Calculated properties

Within a mean-field microkinetic model on optB88-vdW//rev-vdW-DF2 (worse than guessing on published processes), Mo(N(CH₃)₂)4/Si₂H₆ thermal ALD of MoSi₂ on Si-terminated tetragonal MoSi₂(112) (doses: 10 Pa for 2 s then 100 Pa for 10 s, with 5 s purges) (remark: this model missed its lab check; growth from the precursor alone may be false; the model has no sink for the precursor's carbon, so any that stays limits growth; saturation is unsure, as dense layers rebuild the surface; unlimited, CVD-like growth from an endless supply of gas, with solid Si3N4 favoured) is found to have a net Mo deposition per ALD cycle at 200 °C of 2.7 atoms/nm², a net Si deposition per ALD cycle at 200 °C of 5.5 atoms/nm², a net Mo deposition per ALD cycle at 300 °C of 100 atoms/nm² and a net Si deposition per ALD cycle at 300 °C of 210 atoms/nm².
thermal ALD of Mo5Si3 on Si-terminated Mo5Si3(110) from MoI4, then SiH4 (doses: 10 Pa for 2 s then 100 Pa for 10 s, with 5 s purges) was studied in a mean-field microkinetic model on r²SCAN+rVV10//rev-vdW-DF2 (worse than guessing on published processes) (remark: this model missed its lab check; growth from the precursor alone may be false; some by-products' volatility is assumed; no growth of Mo5Si3; that may be false, as this functional puts deposition too far uphill), where its net Mo deposition per ALD cycle at 100 °C equals 0.00 atoms/nm², its net Si deposition per ALD cycle at 100 °C equals 0.00 atoms/nm², its net Mo deposition per ALD cycle at 200 °C equals 0.00 atoms/nm², its net Si deposition per ALD cycle at 200 °C equals 0.00 atoms/nm², its net Mo deposition per ALD cycle at 300 °C equals 0.00 atoms/nm² and its net Si deposition per ALD cycle at 300 °C equals 0.00 atoms/nm².
thermal ALD of molybdenum films on Mo(111) from MoO₂Br₂, with N₂H₄ as the second reactant (doses: 10 Pa for 2 s then 100 Pa for 10 s, with 5 s purges) was studied in a mean-field microkinetic model on RPBE//rev-vdW-DF2 (worse than guessing on published processes) (remark: this model missed its lab check; a real surface may go on oxidising; saturation is unsure, as dense layers rebuild the surface; no growth of Mo; that may be false, as this functional puts deposition too far uphill), where its net Mo deposition per ALD cycle at 100 °C equals 0.00 atoms/nm², its net Mo deposition per ALD cycle at 200 °C equals 0.00 atoms/nm², its net Mo deposition per ALD cycle at 300 °C equals 0.00 atoms/nm² and its net Mo deposition per ALD cycle at 400 °C equals -0.028 atoms/nm².